Simulation summary

Q: What does PET-OMAD-S (machine-learned potential) give for Pd$_3$Cu (111) [Pm$\bar{3}$m] (thickness t = 11.0 Å)?
A: The surface energy is 1.51 J m⁻².

Task: estimate the GGA-PBEsol result for CuHg$_2$InSe$_4$ (010) [Cm] (thickness t = 4.2 Å).
Answer: surface energy 0.22 J m⁻²

Q: What does GAM give for Zr$_2$N$_2$O (101) [I4/mmm] (thickness t = 3.8 Å) (remark: doubtful: it includes the strain energy of another functional's geometry)?
A: The surface energy is 0.76 J m⁻².

Task: estimate the GGA-PBEsol result for Mn$_3$Ge$_2$ (10$\bar{1}$1) [R$\bar{3}$m] (thickness t = 4.2 Å) (remark: doubtful).
Answer: surface energy 1.63 J m⁻²

Task: estimate the PET-OMAD-S (machine-learned potential) result for the (101) surface of HfV2Ga4 [I4/mmm] (16.0 Å film).
Answer: surface energy 1.54 J m⁻²

Q: What does SevenNet-0+D3(BJ) (machine-learned potential) give for the (001) surface of BaSO4 [Pnma] (7.1 Å film)?
A: The surface energy is 0.50 J m⁻².

Task: estimate the GGA-PBEsol result for the (10-10) surface of TiAl2 [P63/mmc] (13.2 Å film).
Answer: surface energy 1.67 J m⁻²

Q: What does GGA-PBEsol give for the (100) surface of CdHg2Zn2Te5 [I-4m2] (4.5 Å film)?
A: The surface energy is 0.21 J m⁻².

Task: estimate the HSE result for W$_4$Mo$_2$C$_3$ (010) [Cm] (thickness t = 4.5 Å) (remark: doubtful: it includes the strain energy of another functional's geometry).
Answer: surface energy 3.41 J m⁻²

Q: What does HSE give for CaGa$_3$Al (100) [I4mm] (thickness t = 8.6 Å) (remark: doubtful: it includes the strain energy of another functional's geometry)?
A: The surface energy is 0.72 J m⁻².

Q: What does r2SCAN+rVV10 give for TaNb$_3$C$_2$ (100) [Pmn2$_1$] (thickness t = 4.6 Å)?
A: The surface energy is 3.49 J m⁻².

Q: What does WC give for CaIrSn (100) [P4/nmm] (thickness t = 11.0 Å) (remark: doubtful: it includes the strain energy of another functional's geometry)?
A: The surface energy is 0.97 J m⁻².

Task: estimate the vdW-DF2 result for hexagonal CdSe (10$\bar{1}$0) (thickness t = 11.2 Å) (remark: doubtful: it includes the strain energy of another functional's geometry).
Answer: surface energy 0.33 J m⁻²

Task: estimate the GGA-PBEsol result for TaWN$_2$ (010) [Cmc2$_1$] (thickness t = 8.7 Å).
Answer: surface energy 2.52 J m⁻²

Q: What does GGA-PBEsol give for Mn$_3$Ge (0001) [P6$_3$/mmc] (thickness t = 4.1 Å)?
A: The surface energy is 2.01 J m⁻².

Task: estimate the SevenNet-0 (machine-learned potential) result for Ti$_5$Pd$_3$ (110) [P4/mmm] (thickness t = 10.2 Å).
Answer: surface energy 1.52 J m⁻²